compound  space group  case  functional  remark  result
O-deficient, Al-doped monoclinic HfO$_2$ (P21/c), 6.25% of cation sites holding Al and 1.56% of O sites empty for charge neutrality  -  stress-free, one quasi-random Hf30Al2O63 cell  PBEsol  -  mean static dielectric constant at fixed strain 17.8; lowest principal static dielectric constant at constant strain 15.0; intermediate principal static dielectric constant at constant strain 18.4; largest principal low-frequency dielectric constant, clamped (fixed strain) 20.2
C2H5 adsorbed on Si-terminated Mo3Si(110)  -  -  rev-vdW-DF2  this method missed its lab check  ΔE$_f$ [CH$_4$(g)/H$_2$(g) reference] 0.76 eV
amorphous Al2O3 on amorphous SiO2  -  O atom (bonded to 3 Al at 1.73 to 1.88 Å; 3.7 Å from the defect's centre; 5.4 Å into the amorphous Al2O3 from the interface) at an O vacancy (charge 0; 4.4 Å into the amorphous Al2O3 from the interface) in a stack  r²SCAN ΔSCF on HSE06 geometries  atoms' shifts narrowly missed their lab check; one small model of the interface; includes a wider rearrangement of the stack; atoms move off their sites  O 1s BE shift (reference: mean peak position inside the amorphous Al$_2$O$_3$, defect absent) -0.39 eV
gaseous AlH2(OtBu)  -  -  PBE0-D3(BJ)  -  Al-H bond distance, center to ligand 1.576 Å; Al-O bond distance, center to ligand 1.685 Å; q(Al) of the central atom, IAO 0.95 e; q(Al) of the central atom from Bader analysis 2.31 e
an extra O atom in amorphous Ta2N  -  in one cell, at the highest saddle of the easiest endless path, with nearby atoms Ta 1.95, Ta 2.00, Ta 2.00 Å away, without zero-point energy  PBEsol on rescaled r²SCAN geometries  not checked against measurements; for H in metallic glasses such barriers are mostly above the measured ones; a learned potential made the glass  activation energy of permeability (per atom, from triplet-state O$_2$ gas) -2.19 eV
NH$_2$/NH-terminated amorphous Si$_3$N$_4$ (4.3 NH$_2$/nm², 4.3 NH/nm²)  -  reaction N-H* + Ru(tmm)(CO)3 → N-Ru(CO)3(tmm·H)* (Ru(tmm)(CO)3 = tricarbonyl(trimethylenemethane)ruthenium) at a full inhibitor layer of dichlorodimethylsilane (bound by SiMe2Cl2 + H* → SiC2H6Cl* + HCl; 2.6 per nm²), less one molecule per cell,, 1.16 nm² cell  r²SCAN+rVV10  not checked against measurements; from a constrained structure, not a true saddle; its edge-sharing tetrahedra may be unusually reactive; one patch of a glass that a learned potential made; the slab has a lower form; the true top may be higher  ΔE‡ relative to the separated reactants 0.60 eV; transition-state energy relative to the adsorbed state 1.19 eV; ΔE$_{TS}$, inhibited minus uninhibited surface, each at its best site 0.22 eV
HfSiO$_4$  I4$_1$/amd  hafnium–oxygen divacancy, charge -3, spin 1/2, about Cs symmetry, nucleus: O with 1 Si at 1.63 Å and 2 Hf at 2.12 to 2.29 Å, 3.31 Å from the atom with the most spin, mean of 2 alike  r²SCAN on HSE06 geometries  -  ∫(ρ↑ − ρ↓) dV over the atom's Voronoi cell 0.015 electrons
InGaZnO$_4$ (amorphous)  -  H atom (of a hydroxyl; nearest O at 0.971 and 1.96 Å; its O has Ga at 2.02 Å (which has 5 O), Ga at 2.08 Å (4 O), Zn at 2.10 Å (5 O)) at an O vacancy holding two H (charge +2; as one H on metal and a hydroxyl; the missing O was bonded to 1 In and 2 Ga; nearest metals Ga at 1.9 Å, Ga at 2.1 Å, In at 2.3 Å, Zn at 2.9 Å and Zn at 3.1 Å)  HSE06 on r²SCAN geometries  such values missed their lab check, which had only other elements; a learned potential made the glass; includes a lasting rearrangement of the glass  ²H C_Q 0.279 MHz; asymmetry parameter of the nuclear quadrupole interaction 0.04
amorphous InZnO_x (In/Zn = 1/1)  -  O atom (bonded to 3 In and 1 Zn; 2.60 Å from the defect) at an O vacancy holding two H (charge +2; as one H on metal and a hydroxyl; the missing O was bonded to 4 In; nearest metals In at 1.9 Å, In at 2.2 Å, In at 2.3 Å, In at 2.3 Å and Zn at 3.5 Å)  r2SCAN  such values missed their lab check; a learned potential made the glass; the sign means little, as η is near 1  ¹⁷O NMR quadrupolar coupling parameter C_Q 2.73 MHz; asymmetry parameter of the nuclear quadrupole interaction 0.97
[Zn(NH$_3$)$_5$]²⁺ + NH$_3$ = [Zn(NH$_3$)$_6$]²⁺ (aqueous)  -  -  LC-ωPBE-D3(BJ)/SMD//B3LYP-D4 with no outer waters  the same calculation in ωB97M-V/SMD missed its lab check; the method's mean absolute error on like measurements is 8.8 log units  common logarithm of the equilibrium binding constant at 25 °C -1.9
Zn and Si co-doped wurtzite GaN (16.7% and 16.7% of cation sites, respectively)  -  (0001) film at +2% biaxial strain, one quasi-random Ga32Zn8Si8N48 cell  LDA  the same calculation in HSE06 missed its lab check  computed band gap (counting any defect levels) 1.45 eV
4H-SiC  P6$_3$mc  complex formed by a B-for-C substitution and a B-for-Si substitution, 4H polytype, charge -1, spin 1/2, on the hexagonal site of Si and the quasi-cubic site of C, about Cs symmetry, nucleus: C with 1 B at 1.70 Å and 3 Si at 1.90 to 1.91 Å, 2.92 Å from the atom with the most spin, mean of 2 alike  HSE06  -  smallest-magnitude principal component of the carbon-13 HFC tensor 8.01 MHz; ¹³C hyperfine principal value A$_2$ (intermediate in magnitude) 8.70 MHz; principal ¹³C hyperfine coupling constant of largest magnitude 24.6 MHz; core spin-polarisation contribution to the ¹³C Fermi contact term -5.24 MHz